Computed values

PBE run on K2PdAs2 (Cmcm, No. 63) finished: crystal density = 3.81 g/cc, E_hull (compound itself excluded from the hull) = -98 meV atom⁻¹, E_coh per atom = 2.80 eV per atom
PBE+U run on Fe3VO6 (R-3, No. 148) finished: magnetization M = 0.30 μB per atom